Calculated properties

Crystal; Method; Remark; Index of refraction (n) for 633 nm light
amorphous C₂₀H₈N₈Si₆₄ (mass density 2.433 g cm⁻³); r2SCAN with HSE06's shift; "a learned potential made the glass; this method failed a lab check: refractive index"; 3.435
amorphous Zn75Al25 oxide; r2SCAN with HSE06's shift; a learned potential made the glass; 1.908
amorphous Si74C26 at 2.487 g/cm³; r2SCAN with HSE06's shift; "a learned potential made the glass; this method failed a lab check: refractive index"; 3.752
amorphous B60H20Si20 at 1.892 g/cm³; r2SCAN with HSE06's shift; "a learned potential made the glass; this method failed a lab check: refractive index"; 3.052
amorphous (SiO₂)₀.₈(La₂O₃)₀.₁₄₃(ZrO₂)₀.₀₅₇; r2SCAN with HSE06's shift; a learned potential made the glass; 1.670
amorphous In51Ga32Al17 oxide; r2SCAN with HSE06's shift; a learned potential made the glass; 1.982
amorphous (SnO₂)₀.₄₆₁(In₂O₃)₀.₂₁₂(SiO₂)₀.₃₂₇; r2SCAN with HSE06's shift; a learned potential made the glass; 1.926
amorphous H₃₁N₁₃Si₅₆ (mass density 2.014 g cm⁻³); r2SCAN with HSE06's shift; "a learned potential made the glass; this method failed a lab check: refractive index"; 3.025
amorphous (SnO₂)₀.₄₂₃(Ga₂O₃)₀.₂₀₄(In₂O₃)₀.₂₀₄(ZnO)₀.₁₆₉; r2SCAN with HSE06's shift; a learned potential made the glass; 2.052
amorphous (ZnO)₀.₆₉₉(Al₂O₃)₀.₀₇₅(SiO₂)₀.₁₄(SnO₂)₀.₀₈₆; r2SCAN with HSE06's shift; a learned potential made the glass; 1.873
amorphous In₂O₃-Ga₂O₃ (molar ratio 65:35); r2SCAN with HSE06's shift; a learned potential made the glass; 2.060
amorphous (In₂O₃)₀.₅₃₇(SnO₂)₀.₃₇₄(Al₂O₃)₀.₀₈₉; r2SCAN with HSE06's shift; a learned potential made the glass; 2.062
amorphous ZnO–SnO₂ (56 mol% ZnO, 44 mol% SnO₂); r2SCAN with HSE06's shift; a learned potential made the glass; 2.076
amorphous (Ga₂O₃)₀.₂₅(SnO₂)₀.₄₂₅(ZnO)₀.₃₂₅; r2SCAN with HSE06's shift; a learned potential made the glass; 1.987
amorphous C₃₇H₁₄Si₄₉ (mass density 2.248 g cm⁻³); r2SCAN with HSE06's shift; "a learned potential made the glass; this method failed a lab check: refractive index"; 2.672
amorphous In56Mg24Si20 oxide; r2SCAN with HSE06's shift; a learned potential made the glass; 1.909